Computed values

derived from a search for surface states (r2SCAN+rVV10) predicts that Si2O3Cl2 [I-42d] has a semilocal E_g(surface)/E_g(bulk) of 99 %.
derived from a search for surface states (r2SCAN) gives Cu2Ga2W3MoO16 [P1] (remark: may differ on a face or cut of like energy; a learned potential puts a cut that couldn't be used 0.27 J/m² lower) a semilocal E_g(surface)/E_g(bulk) of 100 %.
derived from a search for surface states (r2SCAN) gives ordered BeSe0.5S0.5 [I-42d] (remark: may differ on a face or cut of like energy) a semilocal E_g(surface)/E_g(bulk) of 93 %.